Computed values

[transition-state theory with Eckart tunneling on ωB97M-V//ωB97X-D3(BJ)] the gas-phase protolysis CoCp(CO)2 + CH3OH → Co(CH3O)(CO)2 + CpH (remark: this method missed its lab check on rates; needs a change of spin, so may be far slower): log10 of the HPL rate coefficient (cm³ molecule⁻¹ s⁻¹) on the triplet PES at 100 °C = -28.2, log10 of the HPL rate coefficient (cm³ molecule⁻¹ s⁻¹) on the triplet PES at 200 °C = -25.1, log10 of the HPL rate coefficient (cm³ molecule⁻¹ s⁻¹) on the triplet PES at 300 °C = -23.0, log10 of the HPL rate coefficient (cm³ molecule⁻¹ s⁻¹) on the triplet PES at 400 °C = -21.5
[r²SCAN] interstitial carbon near the 4H-SiC(1-100)/SiO2 interface, 0.1 Å into the amorphous SiO2 from interface 1, bonded to 1 C + 1 O + 1 Si at charge +2, bonded to 1 C + 3 Si at charge -2 (remark: one site in one model; a metastable level in HSE06; the same calculation in HSE06 missed its lab check): thermodynamic transition level ε(+2/+1) relative to the 4H-SiC valence band maximum = 0.38 eV
[PBEsol at r2SCAN's lattice] monoclinic HfO2 in P21/c, pair made of C incorporated on the O sublattice and Cu in an interstitial position (C_O–Cu_i), q = -1, 4-coordinate O site, point group C1: length of the defect's C-Cu bond = 1.908 Å
[scalar-relativistic r2SCAN] isolated neutral V–Cs atom pair, lowest state identified, negative values mean the cesium end is negative: net electric dipole at a pair distance of 0.7 Å = -4.30 D, net electric dipole at a pair distance of 0.8 Å = -1.46 D, net electric dipole at a pair distance of 0.9 Å = 0.83 D, net electric dipole at a pair distance of 1 Å = 1.23 D, net electric dipole at a pair distance of 1.1 Å = 1.55 D, net electric dipole at a pair distance of 1.2 Å = 0.30 D